Calculated properties

transition-state theory with Eckart tunneling on ωB97M-V//ωB97X-D3(BJ) run on gas-phase protolysis Rh(EtCp)(cod) + CH3OH → Rh(CH3O)(cod) + EtCpH, EtCpH: 1-ethylcyclopentadiene, cod: 1,5-cyclooctadiene (remark: this method missed its lab check on rates) finished: log10 of the reaction probability per collision (100 °C, high-pressure limit) = -22.1, log10 of the reaction probability per collision (200 °C, high-pressure limit) = -18.1, log10 of the reaction probability per collision (300 °C, high-pressure limit) = -15.9, log10 of the reaction probability per collision (400 °C, high-pressure limit) = -14.4
rev-vdW-DF2 run on single W adatom on Si(100)-(2×1), with one OH and one H on each dimer, and every OH on the same side of the row, not restricted to non-reactive adsorption (remark: the same calculation in r2SCAN+rVV10 missed its lab check; may include a change of the surface itself; an atom lies within the surface; it reacts with the surface, and a lower structure may well be missing) finished: binding energy against the free atom (positive if bound) = 5.48 eV
G0W0@ωB97X-D3(BJ)//ωB97X-D3(BJ) run on gaseous CrO2Et2, name: diethyldioxochromium (remark: not checked against measurements) finished: binding energy of occupied level 7 (counted from the highest, with levels of like energy grouped) = 13.1 eV, binding energy of occupied level 8 (counted from the highest, with levels of like energy grouped) = 13.1 eV, binding energy of occupied level 9 (counted from the highest, with levels of like energy grouped) = 13.4 eV, binding energy of occupied level 10 (counted from the highest, with levels of like energy grouped) = 13.7 eV, binding energy of occupied level 11 (counted from the highest, with levels of like energy grouped) = 13.8 eV, binding energy of occupied level 12 (counted from the highest, with levels of like energy grouped) = 14.1 eV
r2SCAN-D4//rev-vdW-DF2 run on solid Y(hmds)(C10H9)2 (C10H9 has SMILES Cc1cc2cccc[c-]2c1), molecular solid, P21/c, 4 f.u. per primitive cell, assumed isostructural with the gadolinium analogue (remark: the same calculation in rev-vdW-DF2 missed its lab check on differences between like compounds) finished: static sublimation energy (no vibrations) = 131.2 kJ/mol, sublimation enthalpy at 298 K (estimated as the static energy minus 2RT) = 126.2 kJ/mol, D4 dispersion part of the static sublimation energy = 96.9 kJ/mol
HSE06 on r2SCAN geometries run on amorphous In-Ga oxide (In:Ga = 2:1), O atom (bonded to 1 In and 2 Ga; 2.77 Å from the defect) at interstitial H (charge -1; as a hydroxyl; nearest metals Ga at 2.5 Å, In at 2.6 Å, In at 2.7 Å, Ga at 2.8 Å and In at 3.5 Å) (remark: such values missed their lab check; a learned potential made the glass; it may ionize in a larger cell; metals trap two of the electrons, and in HSE06 such forms are almost never as stable as charge +1; the sign means little, as η is near 1) finished: quadrupole coupling C_Q of ¹⁷O = 3.58 MHz
LAK on r2SCAN geometries run on a-In-Zn-O (cation ratio In:Zn = 2:1), O atom (bonded to 2 In and 2 Zn; 3.54 Å from the defect) (the higher in coupling of 2 such) at an O vacancy holding two H (charge +2; as one H on metal and a hydroxyl; the missing O was bonded to 4 In; nearest metals In at 2.1 Å, In at 2.3 Å, In at 2.3 Å, In at 2.7 Å and Zn at 3.7 Å) (remark: such values missed their lab check; a learned potential made the glass) finished: quadrupole coupling C_Q of ¹⁷O = 1.72 MHz
r2SCAN on r2SCAN+rVV10 geometries run on fluorinated (111) face of bixbyite-structured Y₂O₃ carrying 3.1 bridging fluorine atoms per square nanometer, F atom (in C5HF6O2; bonded to C; 1.6 Å above the adsorbate-free surface's top heavy atom; one of 2 alike) of reacted hexafluoroacetylacetone (enol) (split into C5HF6O2 (on Y) and H (on O)), adsorbed at a surface density of 0.52 × 10¹⁴ per cm² (remark: other products may be lower) finished: Bader charge of F (ground state) = -0.67 e, Bader charge of F (with the core hole, counting its charge) = 0.06 e, adsorbate's gain of Bader electrons with the core hole (which overstates the charge transfer) = 0.09, range of the initial-state F 1s shifts over the like atoms (highest less lowest) = 0.06 eV
HISS run on O vacancy with added Cl near the interface of HfO₂/SiO₂ on Si(001), 0.1 Å into amorphous SiO₂ from interface 1, the upper Si(001) face against SiO₂ (remark: one site in one model; the passivant doesn't stay bonded at the defect; its depth differs with its charge; not checked against measurements) finished: binding energy (positive if bound) relative to a free Cl atom (charge -1 before and after) = 6.66 eV, binding energy (positive if bound) relative to a free Cl atom (Fermi level at the VBM of Si) = 3.17 eV, binding energy (positive if bound) relative to a free Cl atom (Fermi level at mid-gap of Si) = 3.88 eV, binding energy (positive if bound) relative to a free Cl atom (Fermi level at the CBM of Si) = 4.58 eV
rev-vdW-DF2 run on (0001)-oriented β-Si₃N₄ with 6.0 NH₂ and 6.0 NH surface species per nm², band of the Si-N stretch of NH2 bonded to Si (the lower in wavenumber of 2 such; one mode per cell) at the reacting site after the step N-HfCl(NH2)2* + NH3 → N-Hf(NH2)3* + HCl (earlier: HfCl4 binds at N-H and loses Cl as HCl, then NH3 replaces the grafted group's Cl with NH2, releasing HCl (twice)), supercell cross-section 1.5 nm² (remark: not checked against measurements; the product may have lower forms; less sure, as it couples to atoms that were held) finished: infrared intensity (per cell, field normal to the surface) = 7.6 km/mol
r2SCAN on r2SCAN+rVV10 geometries run on fluorinated silicate glass (SiOF) containing 7 at.% F (Si₃₆F₈O₆₈ cell), reaction Si-F + H2S → Si-SH + HF of one molecule with one Si-F bond, for one reaction site picked to give a low-energy transition state, where F bonded to 1 Si is displaced from Si bonded to 1 F and 3 O, breaking a 1.58 Å bond (remark: the same calculation in r2SCAN+rVV10 missed its lab check on reaction energies; the glass is a bond-switching model) finished: reaction energy (from the free gas and the empty glass, with the by-product removed to the gas, negative if favourable) = 0.99 eV
rev-vdW-DF2 run on HfO₂(1̄11) (monoclinic, hydroxylated, terminal OH 2.3/nm², bridging OH 2.3/nm²), band of the Hf-O stretch of O bonded to two Hf (one mode per cell) at the reacting site after the step O-H* + O-HfCl3* → (O)2HfCl2* + HCl (earlier: HfCl4 binds at O-H and loses Cl as HCl), supercell cross-section 1.3 nm² (remark: such values missed their lab check in r2SCAN+rVV10; the product may have lower forms; less sure, as it couples to atoms that were held) finished: harmonic wavenumber = 427 cm-1
r2SCAN run on cubic dysprosia, C replacing O finished: Bader charge of the C atom (defect charge +6) = 1.98 e
rev-vdW-DF2 run on CH₂CHCH₂* → CH₂CHCH* + H* on Al/Rh-terminated RhAl(110) with 5.9 preadsorbed AlCl per nm², cell cross-section 1.01 nm^2 (remark: this method missed its lab check on clean surfaces' barriers; an adsorbed state may be short-lived; a lower path, on which other bonds change too, may exist; only an estimate, as no saddle converged) finished: activation barrier from the adsorbed reactant = 1.56 eV, reverse activation barrier from the separately adsorbed products = 0.56 eV
r2SCAN run on amorphous In-Zn oxide (In:Zn = 1:5), O atom (bonded to 1 In and 3 Zn; 3.01 Å from the defect) at interstitial H (charge -1; as a hydroxyl; nearest metals Zn at 2.4 Å, Zn at 2.4 Å, Zn at 2.5 Å, Zn at 2.6 Å and Zn at 2.6 Å) (remark: such values missed their lab check; a learned potential made the glass; it may ionize in a larger cell; metals trap two of the electrons, and in HSE06 such forms are almost never as stable as charge +1; includes a lasting rearrangement of the glass) finished: quadrupole coupling C_Q of ¹⁷O = -2.36 MHz, field-gradient asymmetry η = 0.66
harmonic transition-state theory on r2SCAN+rVV10//rev-vdW-DF2 run on reaction Co(tmeda)Cl* → CoCl* + tmeda* on Co/Si-terminated CoSi2(110), tmeda: tetramethylethylenediamine (remark: the same calculation in rev-vdW-DF2 missed its lab check on barriers; DFT didn't follow the whole path) finished: log10 of the forward rate constant in s⁻¹ (200 °C) = 5.0, log10 of the forward rate constant in s⁻¹ (300 °C) = 6.4, log10 of the forward rate constant in s⁻¹ (400 °C) = 7.3, log10 of the backward rate constant in s⁻¹ (300 °C, per site at unit coverages) = 0.1
r2SCAN run on amorphous In-Ga-Zn oxide (In:Ga:Zn = 5:1:6), O atom (bonded to 2 In and 2 Zn at 1.94 to 2.15 Å), defect-free, quenched sample 6 (remark: such values missed their lab check; a learned potential made the glass) finished: quadrupole coupling C_Q of ¹⁷O = -3.27 MHz, field-gradient asymmetry η = 0.38
RPBE ΔSCF on r2SCAN+rVV10 geometries run on Co(0001) (clean surface), surface Co atom (bonded to 9 Co, and to Ti of the adsorbate; 0.1 Å below the adsorbate-free surface's top heavy atom; one of 2 alike) beside the adsorbed product of the step TiCl3* → TiCl2* + Cl* (earlier: TiCl4 dissociates at its bond to Cl), adsorbed at a surface density of 1.19 × 10¹⁴ per cm² (remark: its lab check passed, but had no case like this; the product may have lower forms; about the mean of a spin-split line) finished: core-level Co 2p3/2 binding-energy shift (relative to the substrate's own line) = 0.08 eV
ωB97M-V/SMD//B3LYP-D4 with no outer waters run on [Ti(NH₃)(OH)(H₂O)₄]²⁺ dissolved in water, doublet state, octahedral geometry finished: intrinsic atomic orbital charge on Ti = 1.40 e, intrinsic atomic orbital charge on the ammonia ligand = 0.23 e, mean intrinsic atomic orbital charge per water ligand = 0.18 e, intrinsic atomic orbital charge on the hydroxide ligand = -0.37 e, intrinsic atomic orbital charge on the most positive H = 0.445 e, spin population on Ti = 1.01
harmonic transition-state theory on r2SCAN+rVV10//rev-vdW-DF2 run on reaction NiCp(NO)* → Ni(cyclo[CCHCHCHCH])(NO)* + H* on Al/Ni-terminated NiAl(110) precovered with 4.3 C2H5 per nm², cell cross-section 0.94 nm^2 (remark: the same calculation in rev-vdW-DF2 missed its lab check on clean surfaces' barriers; the barrier may be too high, as the path starts above the reactants' lowest state; the layer rearranges into a higher form than its reference, and a lower one may exist; may be too fast, as any rise to the separated fragments isn't counted) finished: log10 of the reaction probability per collision from the gas (300 °C, if the layer doesn't block it) = 0.0
rev-vdW-DF2 run on SiH₃Cl* → SiH₃* + Cl* on Ni/Si-terminated NiSi(111) with 2.6 preadsorbed PF₃ per nm², cell cross-section 1.16 nm^2 (remark: not checked against measurements; an adsorbed state may be short-lived) finished: reaction energy (each species adsorbed separately) = -1.43 eV
PBEsol run on ruthenium aluminide in Pm3̄m, randomly distributed substitutional Si on Al sites, 25.0 defects per 100 lattice sites, i.e. 50% of the Al sublattice finished: density of states at the Fermi level = 0.44 states/(eV atom)
rev-vdW-DF2 run on α-cristobalite SiO2(101) with 4.9 single silanols per nm², band of the O-H stretch of hydrogen-bonded OH bonded to Si (the higher in wavenumber of 2 such; one mode per cell) at the reacting site before the step O-Mo(NMe2)3* → O-MoH(NMe2)2* + MeN=CH2 (earlier: Mo(NMe2)4 binds at O-H and loses NMe2 as HNMe2), 1.6 nm² cell finished: mean length of the stretching bonds = 0.990 Å
BEEF-vdW on rev-vdW-DF2 geometries run on unmodified tantalum (110), ordered monolayer of the carboxylic acid C3H6O2 (R-COOH → RCOO* + ½ H2, R = ethyl), 4.35 molecules/nm², 1 per cell (remark: not checked against measurements; a carboxylate has bent over, and binds through its carbon too) finished: reaction energy per molecule (from the uncoated surface and the gas, negative if favourable) = -2.84 eV
r2SCAN run on amorphous Ga-Zn oxide (Ga:Zn = 1:1), O atom (bonded to 2 Ga and 1 Zn at 1.82 to 1.96 Å) (the higher in coupling of 2 such), defect-free, quenched sample 4 (remark: such values missed their lab check; a learned potential made the glass) finished: quadrupole coupling C_Q of ¹⁷O = 5.82 MHz, field-gradient asymmetry η = 0.24
r2SCAN+rVV10 run on (2×1)-reconstructed Si₀.₅Ge₀.₅(100) surface with each dimer atom capped by a single H, band of the bend of GeH bonded to Ge and two Si (2 modes per cell) at the reacting site after the step Si-H* + Hf(NEtMe)4 → Si-Hf(NEtMe)3* + HNEtMe, supercell cross-section 1.2 nm² (remark: one random arrangement of the alloy; the product may have lower forms) finished: harmonic wavenumber (intensity-weighted mean) = 566 cm-1, harmonic wavenumber with D in place of H = 403 cm-1
PBEsol on HSE06 geometries run on aluminum nitride, Hf replacing Al next to Si replacing Al, charge +1, spin 1/2, about C1 symmetry, nucleus: Al with 4 N at 1.87 to 1.95 Å, 3.26 Å from the atom with the most spin (remark: sensitive to the k-mesh; rough, as it's sensitive to the k-mesh; the isotropic part lacks core polarization) finished: isotropic ²⁷Al hyperfine coupling a = 21.5 MHz, axial ²⁷Al hyperfine coupling b (A∥ = a + 2b) = 1.23 MHz
HSE06 at r2SCAN's lattice run on CuAu-I ordered In₀.₅Ga₀.₅As in P4̄m2, Sn replacing In next to H in an interstitial position, In and Ga in alternate (001) planes (the real alloy is mostly random), charge 0, Cs symmetry, local vibrational mode: the 3rd highest of 3, a bend or wag of H across its bond to Sn finished: harmonic wavenumber (64-site cell, one k-point) = 672 cm-1
r2SCAN+rVV10 run on rearranged form of fluorinated α-Al2O3(1-102), with terminal F and bridging F, after replacing 0.8 O per nm² by 2 F each, reaction O(surface) + 2 HF(g) → 2 F(surface) + H2O(g), 1.22 nm^2 surface supercell (remark: not checked against measurements; a rebuilt layer, which a real surface needn't reach) finished: mean reaction energy (from zero up to this coverage) = -1.85 eV
r2SCAN run on cuprite (copper(I) oxide), Cl replacing O next to N replacing O, charge 0, atom: Cu with 1 O at 1.88 Å, 1 N at 1.89 Å, 5 Cu at 2.43 to 2.48 Å and 1 Cl at 2.80 Å, part of the defect finished: Bader charge of Cu (ground state) = 0.45 e, change in the Bader charge of Cu (from the perfect crystal) = -0.10 e
r2SCAN+rVV10 on r2SCAN geometries run on (100) germanium substrate, originally bare with buckled dimers in a p(2×2) pattern, that has taken up 1.6 × 10¹⁴ HCl/cm², recoil ejection of H from the surface, 1.28 nm² slab at 0 K, H launched along the outward normal from 0.51 Å below the top atom, 1 bond to substrate Ge (remark: the same calculation in r2SCAN missed its lab check on differences between elements' cohesive energies) finished: frozen-atom removal energy (to take neutral H far away with every atom frozen) = 3.16 eV
PBE0-D3(BJ)/SMD//B3LYP-D4 run on oxidation by aqueous ClO⁻ of the Si-Si bond at a (100)-like SiH(OH)-Si edge site of the H-terminated Si10 cage model of silicon, 3 extra explicit H2O, [etchant] = 1 M, multistep oxidation pathway (remark: this method missed its lab check; only the oxidant's O transfer was searched, and its Cl transfer may be much faster) finished: Gibbs energy barrier at 25 °C (largest rise from the reactants or any minimum reached first) = 42.1 kJ/mol, log10 of the Eyring rate per bond in s⁻¹ (25 °C, 1 mol/L of etchant) = 5.4
PBEsol run on Ti diffusion along the coincidence interface of Mo(001) with TiN(001), surface cell ratio 8:9, misorientation 45°, ε1 = -0.7% and ε2 = -0.7% in TiN (remark: the same calculation in r2SCAN missed its lab check; an idealized interface) finished: activation energy including any defect formation (along [010]) = 2.41 eV, activation energy including any defect formation (along [-100]) = 2.41 eV, activation energy in the easiest direction minus the bulk's = -1.97 eV, activation energy in the easiest direction minus the bulk's, plus the segregation energy = -2.19 eV